formula; space group; system; method; remark; surface energy [J/m2]
GdBrCl; P63mc; (10-13) surface; r2SCAN+rVV10; may be polar; 0.55